When an isolated sheet of RhGaSe3 in No. 11 (thickness of 2 layers) is calculated with LDA, the computed electronic band gap is 0.65 eV.

When a (100) film of Sc4SiPS2 (about 10 Å thick) is calculated with PBEsol, the lattice constant a is 5.238 Å, the unit-cell parameter b is 10.49 Å, the mean NN distance is 2.562 Å and the height difference Δz between the highest and lowest atoms is 8.265 Å.

We ran TM on GaAl2B2P3N2 in No. 44 (remark: doubtful: it includes the strain energy of another functional's geometry) and found that its ΔH_mix relative to GaAl2B2N5 (Imm2) and GaAl2B2P5 (Imm2) is 392.2 meV atom⁻¹.

When Pd9NiSn2 in No. 123 is calculated with HSE06 (remark: not the ground state; doubtful), the DOS near E_F (about ±0.4 eV) is 0.666 states/eV per atom.

We ran PBEsol on Au incorporated on the Fe sublattice (Au(Fe)) in FePt3 in No. 123 (1-in-8 replacement) and found that its ΔE_sub is 1.03 eV.

We ran HSEsol on Re substituting for Mo in WMoRh2Co4 in Amm2 (1 in 4) and found that its DOS near E_F (about ±0.4 eV) is 0.392 states/eV per atom, its near-E_F spin polarization is 9.65 %, its net spin magnetic moment per cell is 18.6 μ_B and its largest local magnetic moment (spin contribution) is 1.657 μ_B.

When GaAl2P3 in No. 36 is calculated with HSE06, the V/N is 20.5 Å^3/atom.

When Bi substituting for Ge in L12 Ni3Ge in Pm-3m (1 in 8) is calculated with PBEsol+DMFT, the max. long-lived d moment (PM state) is 0.079 μ_B and the maximum instantaneous local moment of a d shell is 1.006 μ_B.

When As incorporated on the Te sublattice (As(Te)) (site 3 of 3) in Hg5SSeTe3 in No. 8 (1-in-9 replacement) is calculated with rMS-RPBEl (remark: doubtful: it includes the strain energy of another functional's geometry), the ΔE_sub is 0.83 eV.

When Bi3SbSe8 in P1 is calculated with PET-MAD-S 1.6+D3(BJ) (machine-learned potential), the V/N is 29.0 Å^3/atom.

We ran HSE06 on hexagonal GdPdAl(10-10) (thickness t = 18.5 Å) and found that its DOS near E_F (about ±0.2 eV) is 0.513 states/eV per atom, its near-E_F spin polarization is 18.45 % and its largest local magnetic moment (spin contribution) is 7.203 μ_B.

We ran HSE06 on the (11-20) surface of AgCu3Al2 in P3m1 (6.9 Å film) (remark: doubtful: it includes the strain energy of another functional's geometry) and found that its surface energy per unit area is 1.07 J m⁻².

When Cr2Co3Ir3 in No. 69 is calculated with r²SCAN (remark: doubtful), the bulk modulus K is 231 GPa.

When YNiAu(0 0 1) in No. 14 (thickness t = 6.8 Å) is calculated with r²SCAN, the DOS near E_F (about ±0.2 eV) is 0.619 states/eV per atom.

We ran PBEsol on Hf incorporated on the Au sublattice (Hf(Au)) in L12-ordered Au3Cu (1-in-24 replacement) and found that its DOS near E_F (about ±0.4 eV) is 0.350 states/eV per atom.

We ran PBEsol on In3Te in Pnma and found that its V/N is 27.8 Å^3/atom.

When Hf incorporated on the Zr sublattice (Hf(Zr)) (site 5 of 7) in Zr7TaC4N4 in No. 6 (doped with 14.3% hafnium) is calculated with optB88-vdW, the DOS near E_F (about ±0.4 eV) is 0.312 states/eV per atom.

When TiV2WN2(1 0 0) in No. 44 (thickness t = 7.9 Å) is calculated with HSE12, the computed electronic band gap is 0.00 eV.

We ran r²SCAN on a neutral Zr-on-Ge antisite (Zr(Ge)) in Zr4GeP2 in No. 11 (supercell of 28 atoms) and found that its mean radial displacement of the defect's first coordination shell (positive outward) is 0.080 Å and its maximum atomic displacement in the host lattice is 0.152 Å.

We ran r²SCAN on Zr3TaSe7Te in No. 8 and found that its DOS near E_F (about ±0.4 eV) is 0.315 states/eV per atom.

When RbSr2TaO5 in No. 71 is calculated with r²SCAN (remark: doubtful), the m_h* (harmonic average over directions) is 2.778 mₑ.

We ran r²SCAN on ScHfIr2(1 0 0) in No. 139 (thickness t = 8.8 Å) and found that its mean NN distance is 2.739 Å, its geometric slab thickness excluding atomic radii is 7.107 Å and its smallest interatomic separation is 2.653 Å.

When Li2YO6I(11-20) in No. 148 (thickness t = 7.7 Å) is calculated with r²SCAN, the ionisation energy is 6.53 eV.

When GeSiO4(0 0 1) in No. 113 (thickness t = 11.2 Å) is calculated with PBEsol, the EA is 5.39 eV.

When Gd incorporated on the Y sublattice (Gd(Y)) (14-fold site) in Y3CTe in No. 63 (1-in-18 replacement) is calculated with PBEsol (remark: doubtful: the cells may be in different spin or electronic states, so their differences needn't come from the stated change), the DOS near E_F (about ±0.4 eV) is 0.754 states/eV per atom.

When strontium peroxide(1 0 0) in No. 63 (thickness t = 7.7 Å) is calculated with r2SCAN+D3(BJ), the computed electronic band gap is 2.96 eV.

We ran HSE06 on Mg substituting for Ta (site 2 of 2) in SrTa4O11 in P6322 (1 in 8) and found that its computed width of the largest electronic gap close to E_F is 2.537 eV, its computed HOMO-LUMO energy gap ΔE_HL is 0.425 eV, its net spin magnetic moment per cell is 3 μ_B and its largest local magnetic moment (spin contribution) is 0.690 μ_B.

When Te incorporated on the S sublattice (Te(S)) in tin disulfide in No. 12 (1-in-24 replacement) is calculated with HSE06+D3(BJ) (remark: doubtful: it includes the strain energy of another functional's geometry), the ΔE_sub is 0.76 eV.

When a neutral O vacancy (Vac(O)) (next to 1 Ta) in Ta2VO6 in No. 12 (supercell of 36 atoms) is calculated with PBEsol+DMFT, the max. long-lived d moment (PM state) is 3.030 μ_B and the maximum instantaneous local moment of a d shell is 3.117 μ_B.

We ran PBEsol on N incorporated on the O sublattice (N(O)) (site 1 of 3) in cadmium oxide in No. 160 (1-in-12 replacement) and found that its ΔE_sub is 4.18 eV.

When an isolated sheet of HfSnS2Te2 in No. 10 (thickness of 2 layers) is calculated with rev-vdW-DF2, the DOS near E_F (about ±0.2 eV) is 0.168 states/eV per atom.

We ran MACE-MPA-0 (machine-learned potential) on Ta incorporated on the Mg sublattice (Ta(Mg)) in chalcopyrite magnesium silicon phosphide (1-in-10 replacement) and found that its ΔE_sub is 2.06 eV.